DFT results

PtZrHfS6 [P3m1], P atom occupying a S lattice site (P_S) (site 5 of 6), 1 of 24 replaced
functional: r2SCAN+D3(BJ)
total magnetization of the cell: 1 μB
highest spin magnetic moment among all atomic sites: 0.273 μB

Al2ZnW [I-4m2], (100) slab, 7.4 Å thick layer
functional: HSEsol
remark: doubtful: it includes the strain energy of another functional's geometry
surface energy γ: 2.6 J/m2